DFT results

Measurements on BaTiO3 (P4mm) find an electron mass of 6.5 m_e (n-type). mTASK gives BaTiO3 [Amm2] (+4.5% shear strain between [010] and [100]) an electron effective mass of 0.89 m_e.